Computed values

According to scalar-relativistic PBE0, a neutral Ne atom interacting with a neutral Cs atom in vacuum (b = 0 trajectory on the lowest electronic state found, as a function of relative translational energy) (remark: not checked against measurements) has a distance of closest approach r0 at E = 1000 eV of 0.510 angstrom.
According to r2SCAN+rVV10, a free-standing (111) slab of polar orthorhombic (Pca21) ZrO2 with 5 cation layers (polar axis [001], (1×2) surface cell of 92 Å² with 1 × (F⁻ adsorbed on the P+ surface, F substituted for O on the P− surface)) (remark: not checked against measurements) has an average M–F_2c bond length on the negative polar face of 2.19 angstrom, a Bader charge averaged over F atoms bound to 2 cations on the face with negative polarization charge of -0.79 e, an average M–O_2c bond length on the negative polar face of 2.00 angstrom, a Bader charge averaged over O atoms bound to 2 cations on the face with negative polarization charge of -1.26 e, an average M–O_3c bond length on the negative polar face of 2.15 angstrom and a Bader charge averaged over O atoms bound to 3 cations on the face with negative polarization charge of -1.34 e.
At the harmonic transition-state theory on rev-vdW-DF2 level, the reaction Ti(CH3)* → Ti* + CH3* on Al-terminated Al3Ti(110) (remark: this method missed its lab check on barriers) shows a log10 of the forward rate constant in s⁻¹ at 200 °C of 3.3, a log10 of the forward rate constant in s⁻¹ at 300 °C of 5.0, a log10 of the forward rate constant in s⁻¹ at 400 °C of 6.2 and a log10 of the reverse rate coefficient in s⁻¹ per surface site at 300 °C, for unit coverages of the reacting species of 9.3.
At the DD-r2SCAN level, a N interstitial defect adjacent to a Si dopant on a Hf site in monoclinic HfO2 (lowest-energy structure taken separately for each charge) (remark: not checked against measurements) shows a relaxation volume for q = -1, EF at the VBM of 11.1 Å³, a relaxation volume (charge state -1, electron reservoir at the CBM) of 9.9 Å³, a gradient of formation energy against tensile biaxial strain, (001) plane, charge -1, p-type limit (EF at VBM) of -143 meV/% and a formation energy change per unit tensile strain under [100] uniaxial stress, q = -1, EF at the valence band maximum of -101 meV/%.
According to r²SCAN, S substituting for Si at the (111) twin boundary in MnP-type NiSi (substituting on the most compressed Si site, one solute atom per 1.14 nm²) (remark: not checked against measurements) has a solute segregation energy, referenced to a substitutional site in bulk NiSi (negative values favour segregation) of -0.10 eV.
According to RPBE//r2SCAN+rVV10, the reaction SiHCl(g) → SiHCl* (addition to dangling bonds; the Si atom bridges the two sites) at an atom of a step's edge and the lower terrace's nearest (bare C and bare Si) on otherwise H-passivated 4H-SiC(0001) surface with bilayer-high steps (periodic surface cell, 2.62 nm²) (remark: not checked against measurements) has a ΔE_rxn from the separated reactants to the product of -3.86 eV.
At the PBEsol on r2SCAN geometries level, one impact of a neutral 25 eV Ar atom on clean Si(100)-p(2×2) (buckled dimers) + 13.5 F/nm² (incident along the normal, aimed at a point 0.1 Å from the highest Si atom, on a line that passes 1.30 Å from F 0.8 Å above the top and 1.50 Å from F 0.6 Å above the top, slab at 0 K, at the moment of the greatest force on the projectile) (remark: not checked against measurements; one trajectory, not a mean) shows a PE vs. resting slab + distant projectile of 12.35 eV.
At the ωB97M(2)//PBE0-D3(BJ) level, the gas-phase reaction TiCl(OMe)3 → Ti(OMe)3 + Cl shows a bond dissociation energy at 298 K (as an enthalpy) of 421.1 kJ/mol.